According to r2SCAN meta-GGA, the (130) surface plane of ordered Cd0.5Zn0.5O (Pmn2_1) has a surface energy of 0.99 J/m2. According to r²SCAN+rVV10, the (210) surface of Be2TeSe (Pna21) has a surface energy of 0.57 J/m2. According to r2SCAN meta-GGA, the (101) surface plane of Tb4Ga2O9 (P2_1/c) (different surface termination) has a surface energy of 0.95 J/m2. According to r2SCAN meta-GGA, the (100) surface plane of Ta5GaSn2 (I4/mcm) has a surface energy of 2.10 J/m2. According to r²SCAN+rVV10, the (100) surface of C15 TaV2 (Fd-3m) has a surface energy of 3.33 J/m2. According to r2SCAN meta-GGA, the (411) surface plane of Be2Ga2O5 (Ima2) has a surface energy of 1.17 J/m2. At the r2SCAN meta-GGA level, the (111) surface plane of LiCoBeSi (F-43m) (non-spin-polarized) shows a surface energy of 1.17 J/m2. At the r²SCAN+rVV10 level, the (100) surface plane of La3BiSe3 (Pm-3m) (remark: may be polar) shows a surface energy of 0.51 J/m2. At the DFT (PBEsol) level, the (10-11) surface plane of Nb2SnB (P6_3/mmc) shows a surface energy of 2.21 J/m2. According to r2SCAN meta-GGA, the (231) surface plane of MnCoGe (Ima2) has a surface energy of 1.45 J/m2. According to r2SCAN meta-GGA, the (100) surface plane of half-Heusler HfNiSi (non-spin-polarized) has a surface energy of 2.38 J/m2. At the DFT (PBEsol) level, the (010) surface plane of SrTl4Te (Cmcm) shows a surface energy of 0.13 J/m2. According to r²SCAN+rVV10, the (11-2) surface plane of (NO)(PF6) (Cm) (remark: may be polar) has a surface energy of 0.32 J/m2. At the r²SCAN+rVV10 level, the (101) surface plane of TlAgTe2 (I-42d) shows a surface energy of 0.36 J/m2. According to r²SCAN+rVV10, the (210) surface plane of Tl5SrTiVS8 (P2) (remark: may be polar) has a surface energy of 0.40 J/m2. At the r²SCAN+U level, the (001) surface plane of ZnNiO2 (P4/mmm) shows a surface energy of 0.99 J/m2.